formula & space group & case & functional & E$_{surf}$ [J/m²] \\
\hline
Rh3Ni & Pm-3m & (111) surface, 6.4 Å film & PET-OMat-S (machine-learned potential) & 1.87 \\